Calculated properties

GeS2 in P42/nmc, C substituting for S, 1 in 16
functional: r²SCAN+D3(BJ)
lattice constant a: 3.465 Å
lattice constant c: 10.90 Å
mean distance from the doped site to its 2 nearest neighbours: 1.930 Å
change in volume per atom: -1.276 %

intermetallic NbW2 in Fd-3m, Na_{Nb} defect, 1 of 8 replaced
functional: r2SCAN meta-GGA
lattice constant a: 7.494 Å
mean distance from the doped site to its 16 nearest neighbours: 3.134 Å
change in volume per atom: 0.356 %

L12 CrPt3 in Pm-3m, Nb_{Cr} defect, 1 of 8 replaced
functional: r2SCAN meta-GGA
lattice constant a: 3.907 Å
mean distance from the doped site to its 12 nearest neighbours: 2.756 Å
change in volume per atom: 1.014 %

PtS5Se3Sn3 in P3m1, Pb_{Sn} defect (site 2 of 3), 1 of 9 replaced
functional: r²SCAN+D3(BJ)
lattice constant a: 3.702 Å
mean distance from the doped site to its 6 nearest neighbours: 2.666 Å
change in volume per atom: 0.405 %

ClF3Sn2 in P213
functional: HSE06 hybrid DFT
lattice constant a: 7.956 Å

intermetallic Ca2Pt4ZnSn3 in C222
functional: DFT (PBEsol)
lattice constant a: 5.927 Å
lattice constant b: 6.117 Å
lattice constant c: 11.45 Å

infinite-layer CaCuO2, Ir_{Cu} defect, 1 of 8 replaced
functional: r2SCAN meta-GGA
lattice constant a: 3.859 Å
lattice constant c: 3.182 Å
mean distance from the doped site to its 4 nearest neighbours: 1.956 Å
change in volume per atom: 1.891 %

Ca3OSi in Imma, Ti_{Ca} defect (11-fold site), 1 of 18 replaced
functional: r2SCAN meta-GGA
lattice constant a: 6.622 Å
lattice constant b: 9.237 Å
lattice constant c: 6.672 Å
mean distance from the doped site to its 2 nearest neighbours: 2.167 Å
change in volume per atom: -1.643 %

thortveitite (Sc2Si2O7) in C2/m, Zn substituting for Si, 1 in 8
functional: HSE06 hybrid DFT
lattice constant a: 6.651 Å
lattice constant b: 8.502 Å
lattice constant c: 4.701 Å
mean distance from the doped site to its 4 nearest neighbours: 1.943 Å
change in volume per atom: 2.460 %

sodium platinum sulfide Na2PtS2 in Cmc21
functional: r2SCAN meta-GGA
lattice constant a: 3.560 Å
lattice constant b: 10.37 Å
lattice constant c: 10.84 Å
density: 5.065 g/cm³
mean distance to the nearest neighbour: 2.564 Å
shortest distance between two atoms: 2.360 Å

ordered Hg0.6Zn0.4Se in Cm, Ag_{Hg} defect (site 2 of 3), 1 of 9 replaced
functional: r2SCAN meta-GGA
lattice constant a: 7.242 Å
lattice constant b: 4.183 Å
lattice constant c: 17.60 Å
mean distance from the doped site to its 4 nearest neighbours: 2.577 Å
change in volume per atom: -1.226 %

In3Al2N3P2 in Cm, Pb substituting for In (site 2 of 3), 1 in 9
functional: r2SCAN meta-GGA
lattice constant a: 18.63 Å
lattice constant b: 3.634 Å
lattice constant c: 5.168 Å
mean distance from the doped site to its 4 nearest neighbours: 2.445 Å
change in volume per atom: 1.502 %